At the HSE06 level, triclinic In3Lu3Se4Te2 (space group P1) shows a mean separation ⟨d⟩ between tellurium and its 3 closest neighbors of 3.075 Å.

At the r2SCAN+rVV10 level, monoclinic HfS3TeW (space group Cm) shows a mean separation ⟨d⟩ between tellurium and its 3 closest neighbors of 2.833 Å and a mean separation ⟨d⟩ between sulfur and its 3 closest neighbors of 2.471 Å.

At the HSE06+D3 level, monoclinic Bi4STe5 (space group Cm) shows a mean separation ⟨d⟩ between tellurium and its 3 closest neighbors of 3.109 Å.

At the HSE06+D3 level, In2TeS4 (space group C2/m) shows a mean separation ⟨d⟩ between tellurium and its 3 closest neighbors of 2.702 Å and a mean separation ⟨d⟩ between sulfur and its 3 closest neighbors of 2.560 Å.